Relaxed structures from a DFT study of interstitial O near the interface of orthorhombic HfO2(100) on amorphous SiO2

They can include metastable forms and reference structures, such as a clean host or a free molecule. Learned potentials proposed many of the starting structures, and made any amorphous part.

A periodic cell (Hf50O175Si37, charge -1, net moment 1 μB), relaxed in r2SCAN:
262
Lattice="11.2608 0 0 0.0512 11.2991 0 0 0 25.829" pbc="T T T"
O 9.647 8.003 0.016
O 11.168 10.242 0.033
O 6.713 1.09 0.118
O 2.877 6.029 0.199
O 4.933 7.649 0.228
O 9.279 1.912 0.275
O 0.335 6.781 0.346
O 7.236 8.857 0.266
O 4.875 4.167 0.402
O 2.455 10.934 0.389
Hf 2.41 1.86 0.948
Hf 9.075 4.131 0.944
Hf 1.09 4.969 0.957
Hf 3.552 9.317 1.109
Hf 11.258 8.601 1.199
Hf 6.815 10.71 1.248
Hf 5.886 2.809 1.338
Hf 4.63 5.88 1.311
Hf 10.43 0.634 1.433
Hf 8.204 7.405 1.415
O 8.764 10.717 1.736
O 4.236 1.612 1.77
O 10.867 3.692 1.826
O 6.567 6.209 1.872
O 1.857 8.439 1.898
O 0.961 1.107 2.439
O 7.677 3.337 2.4
O 2.024 3.417 2.414
O 5.331 10.065 2.392
O 8.87 5.605 2.567
O 9.904 7.919 2.564
O 6.476 1.031 2.704
O 3.226 5.587 2.679
O 4.156 7.899 2.654
O 11.001 10.213 2.673
O 0.73 6.112 2.95
O 5.298 4.02 3.009
O 7.492 8.643 2.999
O 3.032 10.685 3.01
O 9.77 1.634 3.105
Hf 4.612 0.53 3.602
Hf 0.272 2.86 3.608
Hf 7.045 5.119 3.643
Hf 2.423 7.315 3.627
Hf 9.252 9.675 3.722
Hf 7.926 1.827 4.011
Hf 3.428 4.077 4.02
Hf 10.277 6.295 4.022
Hf 5.645 8.573 3.969
Hf 1.275 10.852 3.977
O 3.488 1.979 4.434
O 10.297 4.231 4.501
O 5.805 6.509 4.471
O 1.248 8.763 4.5
O 8.071 11.071 4.516
O 0.511 1.302 4.995
O 7.271 3.575 5.036
O 5.049 10.332 5.008
O 2.739 5.825 5.122
O 9.532 8.097 5.057
O 1.671 3.557 5.191
O 8.44 5.826 5.2
O 3.929 8.066 5.244
O 6.152 1.31 5.28
O 10.684 10.355 5.253
O 9.124 2.035 5.748
O 4.657 4.265 5.71
O 0.172 6.527 5.726
O 6.921 8.802 5.686
O 2.463 11.059 5.704
Hf 2.295 1.815 6.262
Hf 9.072 4.093 6.287
Hf 4.558 6.345 6.28
Hf 0.073 8.621 6.277
Hf 6.828 10.871 6.272
Hf 10.32 0.645 6.605
Hf 5.839 2.884 6.645
Hf 8.097 7.421 6.608
Hf 3.637 9.66 6.612
Hf 1.364 5.132 6.655
O 10.902 3.967 7.138
O 6.404 6.22 7.101
O 1.912 8.532 7.129
O 4.12 1.736 7.151
O 8.644 10.785 7.152
O 0.831 1.149 7.547
O 9.88 7.941 7.645
O 5.401 10.209 7.63
O 7.618 3.434 7.686
O 3.153 5.656 7.684
O 8.752 5.679 7.825
O 4.26 7.953 7.84
O 10.997 10.195 7.822
O 6.503 1.164 7.911
O 2.003 3.386 7.872
O 0.768 6.236 8.344
O 7.51 8.533 8.338
O 9.745 1.732 8.41
O 5.249 3.951 8.395
O 3.066 10.794 8.355
Hf 4.728 0.661 8.932
Hf 0.202 2.89 8.919
Hf 6.925 5.206 8.9
Hf 2.496 7.42 8.886
Hf 9.205 9.732 8.895
Hf 10.18 6.411 9.199
Hf 1.227 10.808 9.165
Hf 7.901 1.907 9.312
Hf 3.418 4.057 9.325
Hf 5.68 8.671 9.278
O 1.182 8.735 9.648
O 5.667 6.576 9.668
O 10.251 4.33 9.795
O 3.561 1.995 9.943
O 8.148 11.189 9.895
O 0.726 1.274 10.035
O 2.724 5.841 10.241
O 9.56 8.165 10.24
O 5.119 10.437 10.219
O 7.282 3.693 10.365
O 8.378 5.962 10.394
O 10.659 10.413 10.401
O 1.609 3.566 10.524
O 3.861 8.194 10.516
O 6.142 1.458 10.559
O 4.639 4.322 11.02
O 11.278 6.541 11.013
O 6.925 8.877 10.957
O 9.12 2.165 11.088
O 2.254 10.82 11.082
Hf 4.428 6.414 11.434
Hf 0.132 8.658 11.44
Hf 2.2 1.609 11.501
Hf 8.998 4.255 11.477
Hf 6.688 10.905 11.606
Hf 9.906 0.408 11.849
Hf 1.226 5.205 11.862
Hf 8.206 7.545 11.851
Hf 5.858 3.034 12.06
O 6.356 6.347 12.145
O 1.827 8.26 12.297
Hf 3.331 9.548 12.317
O 10.838 3.96 12.418
O 0.45 1.346 12.533
O 8.4 10.81 12.538
O 3.008 5.783 12.813
O 3.5 0.86 12.9
O 9.9 8.111 12.894
O 8.76 5.763 12.974
O 10.979 10.258 13
O 6.118 1.235 13.059
O 1.863 3.225 13.116
O 5.229 10.302 13.078
O 7.374 3.814 13.173
O 4.598 7.72 13.165
Si 11.235 2.674 13.347
O 9.591 2.048 13.411
O 4.474 3.315 13.509
Si 6.075 7.197 13.566
O 7.292 8.211 13.569
Si 4.84 0.475 13.742
O 0.787 5.846 13.761
Si 10.343 9.188 14.045
Si 7.774 5.12 14.119
O 2.741 9.815 14.221
Si 3.056 3.411 14.27
Si 2.274 6.056 14.308
O 6.445 5.971 14.612
O 0.124 2.689 14.938
O 0.348 8.635 14.87
O 2.845 4.776 15.118
O 9.213 9.547 15.148
O 2.582 7.354 15.2
Si 1.927 8.842 15.197
O 4.824 0.672 15.367
O 2.847 2.259 15.406
O 8.669 4.942 15.457
O 0.443 0.24 16.021
Si 11.17 1.746 16.214
Si 4.108 1.818 16.3
O 9.529 7.293 16.441
O 9.574 1.62 16.515
O 5.032 3.16 16.491
Si 9.23 8.881 16.634
Si 9.403 5.704 16.693
O 1.851 9.427 16.733
O 10.786 4.918 17.022
O 7.487 3.052 17.227
Si 0.627 10.388 17.17
O 0.619 2.556 17.427
O 7.8 9.093 17.424
O 10.466 9.604 17.424
Si 6.036 3.566 17.687
O 3.692 1.381 17.821
Si 8.693 2.143 17.758
Si 11.052 3.754 18.133
O 6.102 5.136 18.119
O 8.637 5.535 18.096
O 0.972 11.202 18.532
O 8.052 0.892 18.552
O 9.683 3.047 18.685
Si 7.078 8.878 18.884
O 5.58 2.73 18.997
Si 7.34 5.778 18.985
O 5.46 9.026 19.157
Si 4.261 1.842 19.284
O 7.31 7.347 19.303
O 0.625 4.319 19.368
O 1.248 6.894 19.697
Si 8.417 0.093 19.903
O 7.782 9.932 19.894
Si 0.33 10.917 19.981
O 10.046 11.276 20.018
O 4.715 0.537 20.101
O 0.49 9.34 20.185
O 3.305 2.665 20.33
O 7.481 5.038 20.41
Si 1.146 5.426 20.379
O 3.065 8.733 20.367
Si 1.544 8.217 20.59
Si 4.674 8.774 20.574
O 2.626 5.094 20.902
O 0.978 0.484 21.132
O 7.945 0.957 21.164
O 5.082 4.37 21.15
O 5.157 7.422 21.328
Si 3.576 3.901 21.383
Si 4.688 0.179 21.683
Si 6.574 4.623 21.675
O 0.186 5.505 21.685
O 5.057 9.906 21.674
O 1.155 7.892 22.132
O 3.265 0.452 22.334
O 7.197 3.273 22.279
Si 7.235 1.675 22.39
Si 1.697 0.687 22.545
O 5.752 1.054 22.525
O 6.482 5.775 22.813
Si 0.476 6.596 22.851
Si 5.441 7.02 22.877
O 3.405 3.665 22.985
O 1.406 2.165 23.137
O 4.068 6.681 23.642
O 8.104 1.397 23.736
O 10.368 6.791 23.677
O 6.153 8.222 23.726
O 1.249 10.901 23.651
O 1.612 6.162 23.898
Si 2.538 2.868 24.109
Si 2.818 6.953 24.672
O 3.333 1.751 24.941
Si 7.915 1.929 25.23
O 2.639 8.485 25.151
Si 5.859 8.684 25.232
Si 1.155 11.083 25.238
Si 10.146 6.453 25.263
O 1.895 3.597 25.467
O 10.639 4.8 25.497
O 7.427 3.432 25.584
O 5.189 10.111 25.608
O 0.597 1.255 25.747
O 8.599 5.908 25.8

A periodic cell (Hf50O175Si37, charge +1, net moment 1 μB), relaxed in r2SCAN:
262
Lattice="11.2608 0 0 0.0512 11.2991 0 0 0 25.829" pbc="T T T"
O 11.151 10.236 0.017
O 6.698 1.08 0.129
O 2.85 6.026 0.158
O 4.912 7.659 0.208
O 9.263 1.904 0.296
O 0.319 6.761 0.316
O 7.219 8.847 0.268
O 4.839 4.137 0.421
O 2.438 10.927 0.384
Hf 2.405 1.843 0.929
Hf 9.067 4.11 0.937
Hf 1.074 4.954 0.935
Hf 3.53 9.299 1.08
Hf 11.243 8.581 1.161
Hf 6.798 10.696 1.245
Hf 5.871 2.787 1.341
Hf 4.605 5.883 1.26
Hf 10.423 0.612 1.421
Hf 8.187 7.38 1.389
O 8.75 10.695 1.742
O 4.221 1.582 1.778
O 10.86 3.677 1.831
O 6.543 6.176 1.86
O 1.839 8.415 1.886
O 0.948 1.084 2.442
O 7.671 3.312 2.409
O 2.017 3.389 2.425
O 5.325 10.047 2.404
O 9.893 7.896 2.536
O 8.854 5.581 2.561
O 4.147 7.879 2.636
O 6.466 1.01 2.712
O 3.231 5.56 2.652
O 10.995 10.186 2.659
O 0.723 6.089 2.936
O 5.296 3.959 3.04
O 7.481 8.604 3.003
O 3.02 10.657 3.017
O 9.765 1.606 3.112
Hf 4.598 0.502 3.589
Hf 0.264 2.829 3.592
Hf 7.027 5.085 3.62
Hf 2.412 7.287 3.592
Hf 9.236 9.653 3.688
Hf 5.628 8.547 3.948
Hf 7.918 1.802 3.997
Hf 3.42 4.043 3.991
Hf 10.264 6.27 3.988
Hf 1.26 10.826 3.959
O 3.475 1.94 4.454
O 10.295 4.207 4.506
O 5.792 6.481 4.466
O 1.238 8.734 4.489
O 8.057 11.039 4.52
O 0.504 1.273 5.011
O 7.268 3.547 5.043
O 9.525 8.066 5.032
O 5.038 10.306 5.024
O 2.731 5.789 5.095
O 1.664 3.52 5.199
O 8.428 5.797 5.184
O 3.915 8.037 5.231
O 10.664 10.329 5.239
O 6.142 1.282 5.291
O 4.644 4.226 5.715
O 0.159 6.494 5.715
O 6.905 8.775 5.692
O 2.443 11.021 5.716
O 9.115 2.004 5.753
Hf 2.294 1.776 6.248
Hf 4.555 6.304 6.239
Hf 0.065 8.588 6.231
Hf 9.066 4.062 6.256
Hf 6.824 10.843 6.254
Hf 10.318 0.616 6.58
Hf 5.835 2.853 6.631
Hf 1.348 5.092 6.614
Hf 8.089 7.384 6.557
Hf 3.637 9.624 6.589
O 6.399 6.185 7.091
O 1.901 8.5 7.115
O 4.11 1.707 7.183
O 10.887 3.931 7.15
O 8.635 10.765 7.154
O 0.826 1.114 7.575
O 9.862 7.918 7.617
O 7.612 3.407 7.695
O 3.136 5.613 7.651
O 5.404 10.179 7.667
O 8.758 5.647 7.804
O 4.259 7.916 7.824
O 10.996 10.156 7.802
O 6.497 1.132 7.93
O 1.976 3.355 7.891
O 0.757 6.22 8.325
O 7.508 8.497 8.331
O 9.732 1.714 8.422
O 5.245 3.928 8.401
O 3.066 10.752 8.355
Hf 2.474 7.369 8.812
Hf 4.719 0.613 8.926
Hf 0.171 2.864 8.909
Hf 6.935 5.175 8.862
Hf 9.193 9.69 8.85
Hf 1.213 10.796 9.108
Hf 10.167 6.4 9.153
Hf 5.695 8.638 9.238
Hf 7.891 1.897 9.311
Hf 3.416 4.004 9.277
O 5.682 6.553 9.652
O 1.25 8.736 9.669
O 10.297 4.337 9.828
O 3.509 1.94 9.921
O 8.209 11.183 9.935
O 0.608 1.215 10.087
O 2.725 5.784 10.203
O 9.564 8.132 10.207
O 5.018 10.372 10.307
O 7.264 3.68 10.383
O 8.382 5.937 10.361
O 10.677 10.33 10.353
O 3.86 8.104 10.465
O 6.137 1.407 10.561
O 1.595 3.513 10.575
O 6.933 8.907 10.938
O 4.621 4.247 11.023
O 0.06 6.589 10.991
O 9.095 2.182 11.14
O 2.301 10.859 11.063
Hf 4.467 6.307 11.389
Hf 0.165 8.656 11.434
Hf 2.18 1.587 11.458
Hf 8.996 4.249 11.471
Hf 6.712 10.925 11.644
Hf 9.966 0.415 11.657
Hf 1.22 5.226 11.778
Hf 8.2 7.526 11.786
Hf 3.513 9.47 11.96
Hf 5.899 3.018 12.086
O 6.372 6.303 12.118
O 1.882 8.421 12.358
O 10.816 3.973 12.476
O 0.309 1.475 12.588
O 8.446 11.008 12.553
O 2.978 5.822 12.756
O 9.846 8.189 12.825
O 3.504 1.128 12.907
O 8.769 5.788 12.952
O 10.966 10.319 12.958
O 6.083 1.223 13.059
O 4.612 7.712 13.085
O 5.082 10.364 13.07
O 1.911 3.295 13.218
O 7.47 3.779 13.198
Si 0.3 2.871 13.379
Si 6.087 7.19 13.522
O 7.268 8.244 13.494
O 4.583 3.48 13.568
O 0.774 5.876 13.704
Si 4.756 0.542 13.795
Si 10.223 9.286 13.973
Si 7.81 5.135 14.12
Si 2.257 6.098 14.242
O 2.672 9.832 14.241
Si 3.186 3.509 14.336
O 6.466 5.986 14.58
O 11.028 2.698 14.84
O 0.217 8.648 14.795
O 3.216 10.841 14.912
O 2.871 4.888 15.114
O 2.533 7.415 15.145
O 9.12 9.62 15.101
Si 1.713 8.77 15.28
O 5.006 0.924 15.39
O 2.909 2.351 15.439
O 8.687 4.993 15.466
O 0.37 0.294 15.955
Si 11.031 1.783 16.169
Si 4.184 1.957 16.363
O 9.467 7.373 16.407
O 9.472 1.608 16.549
O 4.999 3.357 16.571
Si 9.124 8.952 16.599
Si 9.389 5.785 16.709
O 1.697 9.452 16.732
O 10.797 5.037 17.016
Si 0.502 10.488 17.16
O 0.568 2.64 17.279
O 7.469 3.164 17.255
O 7.705 9.144 17.394
O 10.352 9.701 17.376
O 3.75 1.456 17.848
Si 8.649 2.226 17.795
Si 6.038 3.704 17.759
Si 11.065 3.827 18.082
O 8.646 5.614 18.119
O 6.112 5.265 18.192
O 0.82 0.018 18.489
O 8.001 1.004 18.611
O 9.703 3.124 18.649
Si 7.034 8.934 18.886
O 5.604 2.826 19.044
Si 7.373 5.87 19.05
O 5.414 9.021 19.143
Si 4.306 1.906 19.327
O 0.697 4.323 19.303
O 7.37 7.438 19.357
O 1.248 6.905 19.658
Si 8.379 0.153 19.924
O 7.71 10.016 19.872
Si 0.293 10.953 19.962
O 10.005 11.277 20.019
O 4.772 0.59 20.113
O 0.507 9.371 20.057
Si 1.159 5.437 20.345
O 3.324 2.701 20.362
O 3.042 8.738 20.388
O 7.507 5.095 20.455
Si 1.51 8.235 20.552
Si 4.65 8.78 20.578
O 2.628 5.129 20.911
O 0.96 0.487 21.12
O 7.948 0.996 21.204
O 5.088 4.426 21.179
O 5.156 7.431 21.32
Si 3.584 3.947 21.406
O 0.166 5.507 21.628
Si 4.697 0.196 21.688
Si 6.583 4.66 21.708
O 5.049 9.921 21.66
O 1.04 7.932 22.076
O 3.257 0.462 22.306
O 7.182 3.3 22.31
Si 7.22 1.702 22.421
Si 1.692 0.693 22.529
O 5.744 1.063 22.56
O 6.485 5.81 22.848
Si 0.426 6.604 22.799
Si 5.434 7.044 22.872
O 3.402 3.696 23.005
O 1.406 2.17 23.127
O 4.053 6.708 23.628
O 10.325 6.748 23.648
O 1.246 10.905 23.636
O 6.135 8.258 23.712
O 8.1 1.407 23.754
O 1.585 6.2 23.837
Si 2.535 2.868 24.101
Si 2.785 6.962 24.635
O 3.326 1.746 24.934
O 2.607 8.488 25.144
Si 7.9 1.921 25.245
Si 10.125 6.427 25.237
Si 5.846 8.697 25.22
Si 1.142 11.076 25.221
O 1.884 3.584 25.466
O 10.624 4.774 25.491
O 7.404 3.42 25.605
O 5.177 10.119 25.618
O 0.584 1.245 25.746
O 8.584 5.883 25.793
O 9.627 7.98 25.821

A periodic cell (Hf50O175Si37, charge +1, net moment 1 μB), relaxed in r2SCAN:
262
Lattice="11.2608 0 0 0.0512 11.2991 0 0 0 25.829" pbc="T T T"
O 11.15 10.243 0.026
O 6.694 1.09 0.127
O 2.856 6.03 0.162
O 4.92 7.657 0.206
O 9.258 1.913 0.296
O 0.319 6.769 0.325
O 7.222 8.852 0.265
O 4.839 4.145 0.425
O 2.437 10.93 0.385
Hf 2.402 1.851 0.93
Hf 9.064 4.122 0.935
Hf 1.075 4.957 0.924
Hf 3.533 9.3 1.066
Hf 11.241 8.59 1.171
Hf 6.795 10.702 1.236
Hf 5.872 2.795 1.343
Hf 4.606 5.888 1.268
Hf 10.418 0.621 1.423
Hf 8.187 7.39 1.391
O 8.747 10.706 1.743
O 4.218 1.594 1.779
O 10.856 3.692 1.832
O 6.544 6.186 1.865
O 1.84 8.427 1.886
O 7.669 3.325 2.411
O 2.013 3.405 2.42
O 5.316 10.062 2.391
O 0.941 1.098 2.452
O 9.888 7.907 2.543
O 8.853 5.592 2.564
O 4.146 7.889 2.632
O 6.466 1.019 2.709
O 3.23 5.576 2.663
O 10.99 10.197 2.666
O 0.721 6.105 2.948
O 5.292 3.971 3.044
O 7.476 8.62 2.999
O 3.011 10.672 3.03
O 9.762 1.618 3.117
Hf 4.591 0.518 3.586
Hf 0.259 2.844 3.592
Hf 7.025 5.098 3.622
Hf 2.407 7.302 3.593
Hf 9.231 9.664 3.693
Hf 5.624 8.561 3.942
Hf 7.915 1.811 3.998
Hf 3.413 4.057 3.996
Hf 10.261 6.282 3.994
Hf 1.253 10.84 3.966
O 3.456 1.954 4.45
O 10.287 4.215 4.512
O 5.79 6.494 4.471
O 1.233 8.747 4.497
O 8.051 11.052 4.52
O 0.493 1.293 5.032
O 7.265 3.558 5.048
O 9.52 8.078 5.038
O 5.031 10.317 5.009
O 2.724 5.808 5.11
O 1.654 3.543 5.201
O 8.421 5.808 5.188
O 3.912 8.05 5.229
O 10.656 10.343 5.249
O 6.131 1.298 5.282
O 4.638 4.244 5.718
O 0.144 6.503 5.731
O 6.901 8.787 5.687
O 2.426 11.041 5.728
O 9.106 2.01 5.766
Hf 2.273 1.8 6.246
Hf 4.55 6.319 6.243
Hf 0.058 8.6 6.244
Hf 6.813 10.855 6.245
Hf 9.064 4.072 6.259
Hf 10.316 0.626 6.597
Hf 5.841 2.874 6.621
Hf 1.351 5.117 6.63
Hf 8.078 7.395 6.562
Hf 3.619 9.633 6.578
O 4.102 1.725 7.147
O 6.39 6.189 7.1
O 1.899 8.497 7.116
O 10.884 3.938 7.165
O 8.625 10.779 7.161
O 0.827 1.136 7.628
O 9.847 7.934 7.627
O 5.376 10.198 7.632
O 7.611 3.414 7.702
O 3.141 5.635 7.678
O 8.745 5.654 7.805
O 4.256 7.934 7.828
O 10.991 10.172 7.81
O 6.494 1.148 7.908
O 1.977 3.379 7.891
O 0.757 6.228 8.345
O 7.485 8.507 8.331
O 9.728 1.706 8.442
O 5.24 3.924 8.409
O 3.042 10.757 8.361
Hf 2.484 7.404 8.846
Hf 4.692 0.653 8.861
Hf 0.179 2.883 8.915
Hf 6.925 5.18 8.873
Hf 9.162 9.704 8.856
Hf 10.157 6.391 9.15
Hf 1.202 10.798 9.137
Hf 5.666 8.643 9.241
Hf 7.886 1.896 9.306
Hf 3.407 4.045 9.291
O 1.204 8.751 9.64
O 5.676 6.564 9.662
O 10.261 4.309 9.809
O 3.467 1.946 9.882
O 8.099 11.168 9.936
O 0.533 1.224 10.192
O 2.716 5.82 10.232
O 9.543 8.13 10.205
O 5.073 10.426 10.216
O 10.624 10.351 10.344
O 7.284 3.671 10.393
O 8.371 5.931 10.37
O 6.064 1.463 10.527
O 3.86 8.158 10.501
O 1.598 3.535 10.582
O 6.951 8.935 10.95
O 4.615 4.269 11.027
O 11.246 6.535 10.996
O 9.104 2.143 11.147
O 2.258 10.854 11.117
Hf 4.45 6.377 11.408
Hf 0.098 8.626 11.395
Hf 2.245 1.598 11.479
Hf 9.017 4.246 11.479
Hf 6.563 10.939 11.486
Hf 10.25 0.555 11.652
Hf 1.249 5.271 11.825
Hf 8.198 7.517 11.805
Hf 5.902 3.06 12.078
O 6.365 6.327 12.132
O 1.79 8.209 12.266
Hf 3.325 9.45 12.261
O 10.848 3.95 12.478
O 8.488 11.068 12.579
O 0.468 1.499 12.7
O 3.022 5.82 12.801
O 3.575 1.124 12.883
O 8.782 5.785 12.947
O 9.857 8.169 12.85
O 10.956 10.293 12.906
O 6.166 1.23 13.033
O 5.148 10.371 13.006
O 4.617 7.734 13.123
O 1.976 3.36 13.229
O 7.483 3.786 13.19
O 8.844 0.698 13.44
Si 0.378 2.932 13.441
Si 6.092 7.204 13.546
O 7.284 8.247 13.509
O 4.628 3.471 13.596
Si 4.842 0.535 13.724
O 0.819 5.836 13.759
Si 10.344 9.235 14
Si 7.826 5.136 14.121
O 2.717 9.882 14.12
Si 2.3 6.131 14.298
Si 3.234 3.549 14.371
O 6.487 5.989 14.589
O 0.354 8.685 14.795
O 11.069 2.75 14.886
O 2.593 7.456 15.145
Si 1.922 8.933 15.146
O 9.205 9.601 15.087
O 2.94 4.918 15.164
O 4.809 0.705 15.343
O 2.887 2.357 15.416
O 8.721 4.98 15.448
O 0.415 0.318 15.942
Si 11.069 1.788 16.189
Si 4.123 1.842 16.325
O 9.515 7.357 16.399
O 5.048 3.182 16.491
O 9.508 1.59 16.561
Si 9.212 8.945 16.596
Si 9.416 5.772 16.697
O 1.847 9.539 16.66
O 10.811 5.016 17.032
Si 0.611 10.479 17.117
O 7.489 3.112 17.242
O 0.591 2.63 17.322
O 10.461 9.676 17.349
O 7.788 9.156 17.388
Si 6.034 3.613 17.704
O 3.697 1.394 17.826
Si 8.672 2.193 17.805
Si 11.069 3.815 18.108
O 6.088 5.184 18.115
O 8.626 5.583 18.075
O 0.946 11.294 18.474
O 8.009 0.977 18.622
O 9.705 3.107 18.667
Si 7.071 8.922 18.859
O 5.567 2.767 18.997
Si 7.333 5.824 18.978
O 5.455 9.06 19.138
Si 4.262 1.864 19.299
O 0.688 4.322 19.332
O 7.317 7.394 19.271
O 1.278 6.903 19.666
Si 8.421 0.116 19.922
O 7.784 9.96 19.872
Si 0.338 10.944 19.932
O 10.053 11.293 19.974
O 4.725 0.558 20.103
O 0.524 9.363 20.066
O 3.296 2.679 20.336
O 7.474 5.077 20.396
Si 1.17 5.441 20.356
O 3.072 8.751 20.376
Si 1.543 8.238 20.55
Si 4.682 8.794 20.564
O 2.637 5.115 20.916
O 0.992 0.473 21.107
O 7.985 0.93 21.222
O 5.09 4.365 21.156
O 5.173 7.436 21.305
Si 3.58 3.914 21.389
O 0.177 5.523 21.638
Si 4.697 0.192 21.685
Si 6.584 4.635 21.666
O 5.076 9.921 21.666
O 1.086 7.935 22.082
O 3.269 0.449 22.336
O 7.227 3.286 22.255
Si 7.242 1.689 22.398
Si 1.699 0.68 22.527
O 5.751 1.083 22.524
O 6.48 5.782 22.81
Si 0.445 6.62 22.804
Si 5.444 7.03 22.853
O 3.405 3.672 22.992
O 1.405 2.156 23.126
O 4.063 6.703 23.618
O 1.239 10.901 23.64
O 10.342 6.775 23.653
O 6.155 8.229 23.711
O 8.096 1.413 23.753
O 1.592 6.198 23.849
Si 2.533 2.861 24.095
Si 2.801 6.959 24.631
O 3.326 1.749 24.942
O 2.623 8.487 25.14
Si 7.896 1.931 25.242
Si 10.13 6.441 25.237
Si 5.855 8.69 25.21
Si 1.139 11.082 25.223
O 1.881 3.588 25.457
O 10.623 4.785 25.487
O 7.402 3.43 25.605
O 5.181 10.114 25.601
O 0.582 1.25 25.752
O 8.585 5.896 25.791
O 9.63 7.991 25.826
